Computed values

monoclinic AgAu₃Li₄O₄ in C2/m, monoclinic / SevenNet-l3i5 (machine-learned potential) / bulk modulus: 65 GPa
tetragonal MoO₂Y₂ in I4/mmm, tetragonal / HSE06 (remark: not the ground state) / bulk modulus: 81 GPa
orthorhombic Hf₂NbO₈Sn in Cmm2, orthorhombic / PBEsol / bulk modulus: 183 GPa
trigonal NiO₆SeSr in P312, trigonal / HSE06 / bulk modulus: 124 GPa
monoclinic As₂BiSc₆Se₃ in C2/m, monoclinic / PBEsol / bulk modulus: 86 GPa
monoclinic AgAl₂PdTa₂ in C2/m, monoclinic / EAM (force field) (remark: doubtful: it relaxed to a cell whose proportions differ from the given one's by over 8%) / bulk modulus: 144 GPa
rhombohedral C₃Ge₅ in R3m, rhombohedral / MACE-MPA-0 (machine-learned potential) / bulk modulus: 69 GPa
hexagonal BaO₄Sn₃ in P6̄2c, hexagonal / PBEsol / bulk modulus: 41 GPa